Calculated properties

hexagonal Nb3ScO6 (space group P-62m) was studied in DFT (r2SCAN), where its average volume per atom equals 12.0 Å3/atom.
Within DFT (r2SCAN), cubic AlMn3B (space group Pm-3m) is found to have an average volume per atom of 13.1 Å3/atom.
Within DFT (r2SCAN), hexagonal Co3H (space group P63/mmc) is found to have an average volume per atom of 8.5 Å3/atom.
tetragonal Pt2NiCo7 (space group P4/mmm) was studied in DFT (r2SCAN), where its average volume per atom equals 11.9 Å3/atom.
Within DFT (r2SCAN), trigonal Mg2CaI6 (space group P-31m) is found to have an average volume per atom of 36.7 Å3/atom.
Within r²SCAN+rVV10, monoclinic GeSbAsSe5 (space group C2) is found to have an average volume per atom of 27.2 Å3/atom.
cubic Cu2RhSc (space group F-43m) was studied in DFT (r2SCAN), where its average volume per atom equals 14.3 Å3/atom.
rhombohedral NbSn2SiS6 (space group R-3m) was studied in r²SCAN+rVV10, where its average volume per atom equals 22.5 Å3/atom.
monoclinic Al2NbTi2 (space group C2/m) was studied in DFT (r2SCAN), where its average volume per atom equals 16.5 Å3/atom.
Within DFT (r2SCAN), hexagonal TiInO (space group P-6m2) is found to have an average volume per atom of 17.2 Å3/atom.
Within DFT (r2SCAN), InHf3N5 (space group P-1) is found to have an average volume per atom of 13.1 Å3/atom.
Cu4AlP2 (space group Cm) was studied in r²SCAN+rVV10, where its average volume per atom equals 14.8 Å3/atom.